Computed values

crystal  space group  system  method  result
CdHg2Te3  Imm2  (001) plane strained biaxially by -2.4%  DFT-PBEsol  longest distance from Cd to its first shell of neighbours 2.803 Å; strain normal to the (001) plane 3.296 %
Y2CdZrO6  P2_1/c  uniaxial strain ∥ [100]: +1.5%  DFT-PBE  longest distance from Cd to its first shell of neighbours 2.224 Å; mean transverse strain -0.357 %
Cd4SSeTe2  Pm  at 0.5 GPa  DFT-PBE  longest distance from Cd to its first shell of neighbours 2.857 Å; change in volume -1.195 %
Mg2CdO3  Immm  -  DFT-PBEsol  longest distance from Cd to its first shell of neighbours 2.325 Å
Cd3ZnTe4  Cm  (001) plane strained biaxially by +1.5%  DFT-r2SCAN  longest distance from Cd to its first shell of neighbours 2.864 Å; strain normal to the (001) plane -1.599 %
MgCd2Se3  P21  -1% uniaxial strain along [010]  DFT-r2SCAN  longest distance from Cd to its first shell of neighbours 2.661 Å; mean transverse strain 0.351 %
Cd2Al3GaS8  C2  (010) plane strained biaxially by +1.5%  DFT-r2SCAN  longest distance from Cd to its first shell of neighbours 2.564 Å; strain normal to the (010) plane -1.913 %
inverse spinel CdIn2O4  Imma  (001) plane strained biaxially by -0.75%  DFT-PBEsol  longest distance from Cd to its first shell of neighbours 2.334 Å; strain normal to the (001) plane 1.005 %
Cd2ZnCl6  C2/m  (010) plane strained biaxially by +0.8%  PBE+D3(BJ)  longest distance from Cd to its first shell of neighbours 2.677 Å; strain normal to the (010) plane -0.546 %
Cd2HgS3  Imm2  -  DFT-PBEsol  longest distance from Cd to its first shell of neighbours 2.523 Å
ZnCdSn2O6  Cm  -2.25% uniaxial strain along [001]  DFT-PBE  longest distance from Cd to its first shell of neighbours 2.361 Å
MgCd2  C2/m  (001) plane strained biaxially by +2%  DFT-PBEsol  longest distance from Cd to its first shell of neighbours 3.182 Å; strain normal to the (001) plane -1.634 %
MgZn3Cd2O6  Cm  -1% biaxial strain in the (100) plane  DFT-PBE  longest distance from Cd to its first shell of neighbours 2.232 Å; strain normal to the (100) plane 1.166 %
Cd3ZnTe2Se2  Cmm2  uniaxial strain ∥ [010]: +1.5%  DFT (LDA)  longest distance from Cd to its first shell of neighbours 2.757 Å; mean transverse strain -0.529 %
Ag2Cd  Immm  +2.4% biaxial strain in the (001) plane  DFT-PBE  longest distance from Cd to its first shell of neighbours 3.121 Å; strain normal to the (001) plane -2.059 %
Zn3CdSn2O8  Pm  uniaxial strain ∥ [001]: -1.2%  DFT-PBEsol  longest distance from Cd to its first shell of neighbours 2.300 Å; mean transverse strain 0.312 %
CdZnSSe  Pmm2  (100) plane strained biaxially by +2.25%  DFT-PBEsol  longest distance from Cd to its first shell of neighbours 2.632 Å; strain normal to the (100) plane -1.864 %
thortveitite-type Cd2As2O7  C2/m  uniaxial strain ∥ [001]: -1.2%  DFT-PBEsol  longest distance from Cd to its first shell of neighbours 2.342 Å; mean transverse strain 0.491 %
CdAgCu  Imma  -  DFT-PBEsol  longest distance from Cd to its first shell of neighbours 3.245 Å
CdZn3S2Te2  Cmm2  -  DFT-r2SCAN  longest distance from Cd to its first shell of neighbours 2.756 Å
Cd2SSe  C2/m  (100) plane strained biaxially by +1.5%  DFT-PBE  longest distance from Cd to its first shell of neighbours 3.093 Å
PbCdTe2  C2/m  (001) plane strained biaxially by -1.5%  DFT-PBE  longest distance from Cd to its first shell of neighbours 3.163 Å; strain normal to the (001) plane 1.386 %
CdSn2GeO4  Cm  at 3 GPa  rev-vdW-DF2  longest distance from Cd to its first shell of neighbours 2.452 Å; change in volume -5.390 %
MgCd2ZnSe4  Amm2  uniaxial strain ∥ [100]: -2.4%  DFT-PBEsol  longest distance from Cd to its first shell of neighbours 2.644 Å; mean transverse strain 0.816 %
CdPTe3  C2/m  uniaxial strain ∥ [100]: -0.75%  PBE+D3(BJ)  longest distance from Cd to its first shell of neighbours 3.014 Å
Mg2Zn3CdO6  Cm  uniaxial strain ∥ [010]: +3%  DFT-PBEsol  longest distance from Cd to its first shell of neighbours 2.182 Å; mean transverse strain -1.139 %
SrIrCd4  Pmma  (001) plane strained biaxially by +3%  DFT-PBEsol  longest distance from Cd to its first shell of neighbours 3.623 Å; strain normal to the (001) plane -2.965 %
Cd3ZnS4  Cm  uniaxial strain ∥ [100]: +1.2%  DFT-r2SCAN  longest distance from Cd to its first shell of neighbours 2.577 Å; mean transverse strain -0.428 %
NaCdSb  Pnma  (100) plane strained biaxially by +1.2%  DFT-r2SCAN  longest distance from Cd to its first shell of neighbours 2.978 Å; strain normal to the (100) plane -0.764 %
CoCdB2  Amm2  at 7.5 GPa  DFT-PBEsol  longest distance from Cd to its first shell of neighbours 2.919 Å; change in volume -4.753 %
CdTiH3F3  Pmmm  uniaxial strain ∥ [010]: -2.4%  DFT-PBEsol  longest distance from Cd to its first shell of neighbours 1.864 Å; mean transverse strain 0.129 %
Mg3CdZn4O8  Pm  -1.2% biaxial strain in the (001) plane  DFT-r2SCAN  longest distance from Cd to its first shell of neighbours 2.236 Å; strain normal to the (001) plane 1.376 %